First-principles data

When Cr1 Mg1 Mn5 O24 P6 in #1 is calculated with r²SCAN+U, the Mn 3d orbital occupancy per atom is 5.0, the DOS-weighted average of E − E_VBM over occupied Mn 3d states is -3.13 eV, the Cr 3d orbital occupancy per atom is 4.0, the DOS-weighted average of E − E_VBM over occupied Cr 3d states is -2.38 eV, the P 3p orbital occupancy per atom is 1.0 and the DOS-weighted average of E − E_VBM over occupied P 3p states is -5.85 eV.
When the Sc-Ti-Pd compound ScTiPd4 in #63 is calculated with r2SCAN, the Sc 3d orbital occupancy per atom is 1.7, the DOS-weighted average of E − EF over occupied Sc 3d states is -2.83 eV, the Ti 3d orbital occupancy per atom is 2.7, the DOS-weighted average of E − EF over occupied Ti 3d states is -2.58 eV, the Pd 4d orbital occupancy per atom is 9.3 and the DOS-weighted average of E − EF over occupied Pd 4d states is -3.65 eV.
When Ca2GdMoO6 in P21/c is calculated with r²SCAN+U, the Gd 5d orbital occupancy per atom is 1.3, the DOS-weighted average of E − E_VBM over occupied Gd 5d states is -4.26 eV, the Gd 4f orbital occupancy per atom is 7.1, the DOS-weighted average of E − E_VBM over occupied Gd 4f states is -3.64 eV, the Mo 4d orbital occupancy per atom is 3.5 and the DOS-weighted average of E − E_VBM over occupied Mo 4d states is -5.13 eV.
When gadolinium ytterbium selenide (GdYbSe3) in #63 is calculated with r²SCAN+rVV10, the Gd 5d orbital occupancy per atom is 1.8, the Gd 4f orbital occupancy per atom is 7.1, the DOS-weighted average of E − EF over occupied Gd 4f states is -4.79 eV, the Yb 5d orbital occupancy per atom is 1.9, the Yb 4f orbital occupancy per atom is 13.4 and the DOS-weighted average of E − EF over occupied Yb 4f states is -1.38 eV.
When the Ta-Pd-Ga compound Ta2Pd8Ga in #71 is calculated with r2SCAN, the Ta 5d orbital occupancy per atom is 3.7, the DOS-weighted average of E − EF over occupied Ta 5d states is -3.25 eV, the Pd 4d orbital occupancy per atom is 9.2, the DOS-weighted average of E − EF over occupied Pd 4d states is -3.53 eV, the Ga 4s orbital occupancy per atom is 1.1 and the DOS-weighted average of E − EF over occupied Ga 4s states is -7.39 eV.
We ran r2SCAN on B2 S4 Sn1 in #14 and found that its Sn 5s orbital occupancy per atom is 1.9, its DOS-weighted average of E − E_VBM over occupied Sn 5s states is -5.35 eV, its Sn 5p orbital occupancy per atom is 1.5, its B 2p orbital occupancy per atom is 2.3, its S 3p orbital occupancy per atom is 4.3 and its DOS-weighted average of E − E_VBM over occupied S 3p states is -3.36 eV.
We ran r²SCAN+rVV10 on C10H6Cl2N2O2 in #14 and found that its C 2p orbital occupancy per atom is 2.5, its DOS-weighted average of E − E_VBM over occupied C 2p states is -5.54 eV, its H 1s orbital occupancy per atom is 0.6, its DOS-weighted average of E − E_VBM over occupied H 1s states is -6.07 eV, its O 2p orbital occupancy per atom is 4.2 and its DOS-weighted average of E − E_VBM over occupied O 2p states is -6.00 eV.
We ran r2SCAN on UFe3B2 in P6/mmm and found that its U 6d orbital occupancy per atom is 3.0, its DOS-weighted average of E − EF over occupied U 6d states is -3.52 eV, its U 5f orbital occupancy per atom is 2.9, its DOS-weighted average of E − EF over occupied U 5f states is -1.22 eV, its Fe 3d orbital occupancy per atom is 6.8 and its DOS-weighted average of E − EF over occupied Fe 3d states is -2.42 eV.
When KRuIrO6 in P312 is calculated with r2SCAN, the O 2p orbital occupancy per atom is 4.8 and the DOS-weighted average of E − E_VBM over occupied O 2p states is -3.83 eV.
We ran r²SCAN+U on cubic perovskite lanthanum titanium trioxide and found that its La 5d orbital occupancy per atom is 1.1, its DOS-weighted average of E − EF over occupied La 5d states is -6.41 eV, its La 4f orbital occupancy per atom is 0.3, its DOS-weighted average of E − EF over occupied La 4f states is -3.75 eV, its Ti 3d orbital occupancy per atom is 2.1 and its DOS-weighted average of E − EF over occupied Ti 3d states is -5.06 eV.
We ran r²SCAN+U on manganese tungsten oxide (Mn3WO6) in #146 and found that its Mn 3d orbital occupancy per atom is 5.2, its DOS-weighted average of E − E_VBM over occupied Mn 3d states is -2.38 eV, its W 5d orbital occupancy per atom is 3.0, its DOS-weighted average of E − E_VBM over occupied W 5d states is -5.64 eV, its O 2p orbital occupancy per atom is 5.1 and its DOS-weighted average of E − E_VBM over occupied O 2p states is -3.90 eV.
When cesium protactinium uranium selenide (Cs4Pa3USe12) in #229 is calculated with r²SCAN+rVV10, the Cs 5p orbital occupancy per atom is 6.0, the DOS-weighted average of E − E_VBM over occupied Cs 5p states is -7.85 eV, the Pa 6d orbital occupancy per atom is 2.8, the Pa 5f orbital occupancy per atom is 1.7, the DOS-weighted average of E − E_VBM over occupied Pa 5f states is -1.57 eV and the U 6d orbital occupancy per atom is 2.7.
We ran r2SCAN on the Ba-Pd-Sn compound Ba3Pd2Sn4 in #12 and found that its Sn 5p orbital occupancy per atom is 3.2 and its DOS-weighted average of E − EF over occupied Sn 5p states is -1.92 eV.
We ran r²SCAN+rVV10 on C4 F12 O5 Sb2 in #15 and found that its Sb 5s orbital occupancy per atom is 0.7, its DOS-weighted average of E − E_VBM over occupied Sb 5s states is -8.06 eV, its Sb 5p orbital occupancy per atom is 1.0, its DOS-weighted average of E − E_VBM over occupied Sb 5p states is -4.82 eV, its C 2p orbital occupancy per atom is 1.7 and its DOS-weighted average of E − E_VBM over occupied C 2p states is -6.55 eV.
We ran r2SCAN on francium thallium scandium fluoride (Fr2TlScF6) in #225 and found that its Tl 6s orbital occupancy per atom is 1.9, its DOS-weighted average of E − E_VBM over occupied Tl 6s states is -1.83 eV, its Tl 6p orbital occupancy per atom is 0.5, its DOS-weighted average of E − E_VBM over occupied Tl 6p states is -3.68 eV, its Sc 3d orbital occupancy per atom is 1.1 and its DOS-weighted average of E − E_VBM over occupied Sc 3d states is -3.08 eV.
We ran r2SCAN on Ba3CaZn3 in Cmcm and found that its Ba 5p orbital occupancy per atom is 6.0, its DOS-weighted average of E − EF over occupied Ba 5p states is -14.28 eV, its Zn 3d orbital occupancy per atom is 10 and its DOS-weighted average of E − EF over occupied Zn 3d states is -7.31 eV.
We ran r2SCAN on the Rh-Ir-Cu compound RhIrCu in #186 and found that its Rh 4d orbital occupancy per atom is 8.2, its DOS-weighted average of E − EF over occupied Rh 4d states is -3.07 eV, its Ir 5d orbital occupancy per atom is 7.9, its DOS-weighted average of E − EF over occupied Ir 5d states is -3.70 eV, its Cu 3d orbital occupancy per atom is 9.7 and its DOS-weighted average of E − EF over occupied Cu 3d states is -2.80 eV.
We ran r2SCAN on lanthanum copper hafnium sulfide (La2CuHfS5) in #36 and found that its La 5d orbital occupancy per atom is 1.8, its La 4f orbital occupancy per atom is 0.2, its DOS-weighted average of E − EF over occupied La 4f states is -3.26 eV, its Cu 3d orbital occupancy per atom is 9.7, its DOS-weighted average of E − EF over occupied Cu 3d states is -3.57 eV and its Hf 5d orbital occupancy per atom is 2.8.
When SrGaSi in P63/mmc is calculated with r2SCAN, the Ga 4s orbital occupancy per atom is 1.1, the DOS-weighted average of E − EF over occupied Ga 4s states is -7.71 eV, the Ga 4p orbital occupancy per atom is 2.7, the DOS-weighted average of E − EF over occupied Ga 4p states is -3.30 eV, the Si 3p orbital occupancy per atom is 3.3 and the DOS-weighted average of E − EF over occupied Si 3p states is -3.21 eV.
When B1 O3 Rb1 Sr1 in #194 is calculated with r2SCAN, the Rb 4p orbital occupancy per atom is 5.9, the DOS-weighted average of E − E_VBM over occupied Rb 4p states is -9.67 eV, the B 2p orbital occupancy per atom is 1.1, the DOS-weighted average of E − E_VBM over occupied B 2p states is -3.99 eV, the O 2p orbital occupancy per atom is 5.2 and the DOS-weighted average of E − E_VBM over occupied O 2p states is -2.39 eV.
We ran r²SCAN+rVV10 on Ag1 Bi2 Ge1 Te4 in #10 and found that its Ag 4d orbital occupancy per atom is 9.9, its DOS-weighted average of E − EF over occupied Ag 4d states is -4.76 eV, its Bi 6s orbital occupancy per atom is 2.0, its DOS-weighted average of E − EF over occupied Bi 6s states is -11.50 eV, its Bi 6p orbital occupancy per atom is 2.7 and its DOS-weighted average of E − EF over occupied Bi 6p states is -3.95 eV.
We ran r2SCAN on HfZrCSe in P63mc and found that its Hf 5d orbital occupancy per atom is 2.9, its Zr 4d orbital occupancy per atom is 3.0, its DOS-weighted average of E − EF over occupied Zr 4d states is -3.48 eV, its C 2p orbital occupancy per atom is 3.3, its DOS-weighted average of E − EF over occupied C 2p states is -3.78 eV and its Se 4p orbital occupancy per atom is 4.5.
When the Mg-Pd-Pt compound Mg2PdPt in #225 is calculated with r2SCAN, the Pd 4d orbital occupancy per atom is 9.6, the DOS-weighted average of E − EF over occupied Pd 4d states is -3.21 eV, the Pt 5d orbital occupancy per atom is 9.4 and the DOS-weighted average of E − EF over occupied Pt 5d states is -3.36 eV.
We ran r²SCAN+rVV10 on C20H15FN2O2 in #2 and found that its N 2p orbital occupancy per atom is 3.4, its DOS-weighted average of E − E_VBM over occupied N 2p states is -4.16 eV, its F 2p orbital occupancy per atom is 5.2 and its DOS-weighted average of E − E_VBM over occupied F 2p states is -6.52 eV.
We ran r2SCAN on the Na-La-Ce-Sn compound Na2LaCeSn2 in #187 and found that its Ce 4f orbital occupancy per atom is 1.2, its DOS-weighted average of E − EF over occupied Ce 4f states is -0.20 eV, its Sn 5s orbital occupancy per atom is 1.4, its DOS-weighted average of E − EF over occupied Sn 5s states is -6.76 eV, its Sn 5p orbital occupancy per atom is 3.2 and its DOS-weighted average of E − EF over occupied Sn 5p states is -1.42 eV.
When silver copper indium fluoride (AgCuInF6) in #15 is calculated with r²SCAN+U, the In 5p orbital occupancy per atom is 0.5, the DOS-weighted average of E − E_VBM over occupied In 5p states is -5.20 eV, the F 2p orbital occupancy per atom is 5.6 and the DOS-weighted average of E − E_VBM over occupied F 2p states is -4.34 eV.
When C18H36Cl4N8O6Pt in #2 is calculated with r²SCAN+rVV10, the N 2p orbital occupancy per atom is 3.3, the DOS-weighted average of E − E_VBM over occupied N 2p states is -4.18 eV, the H 1s orbital occupancy per atom is 0.6, the DOS-weighted average of E − E_VBM over occupied H 1s states is -4.95 eV, the Pt 5d orbital occupancy per atom is 7.9 and the DOS-weighted average of E − E_VBM over occupied Pt 5d states is -3.61 eV.
When La2Mg5 in Ibam is calculated with r2SCAN, the La 5d orbital occupancy per atom is 3.1, the DOS-weighted average of E − EF over occupied La 5d states is -1.12 eV, the La 4f orbital occupancy per atom is 0.1 and the DOS-weighted average of E − EF over occupied La 4f states is -0.70 eV.
When F3 H9 N3 V1 in #14 is calculated with r²SCAN+U+rVV10, the V 3d orbital occupancy per atom is 3.0, the DOS-weighted average of E − E_VBM over occupied V 3d states is -2.05 eV, the N 2p orbital occupancy per atom is 4.3, the DOS-weighted average of E − E_VBM over occupied N 2p states is -6.15 eV, the H 1s orbital occupancy per atom is 0.4 and the DOS-weighted average of E − E_VBM over occupied H 1s states is -7.70 eV.
When the Li-Ga compound Li2Ga7 in #8 is calculated with r2SCAN, the Ga 4s orbital occupancy per atom is 1.0, the DOS-weighted average of E − E_VBM over occupied Ga 4s states is -6.85 eV, the Ga 4p orbital occupancy per atom is 2.2 and the DOS-weighted average of E − E_VBM over occupied Ga 4p states is -3.66 eV.
When calcium platinum oxide (Ca6PtO8) in #225 is calculated with r2SCAN, the Pt 5d orbital occupancy per atom is 7.7, the DOS-weighted average of E − E_VBM over occupied Pt 5d states is -3.32 eV, the O 2p orbital occupancy per atom is 5.3 and the DOS-weighted average of E − E_VBM over occupied O 2p states is -2.35 eV.
When the La-Cu-Al compound LaCu2Al5 in #71 is calculated with r2SCAN, the La 5d orbital occupancy per atom is 2.3, the DOS-weighted average of E − EF over occupied La 5d states is -2.49 eV, the La 4f orbital occupancy per atom is 0.2, the DOS-weighted average of E − EF over occupied La 4f states is -1.65 eV, the Cu 3d orbital occupancy per atom is 9.7 and the DOS-weighted average of E − EF over occupied Cu 3d states is -4.28 eV.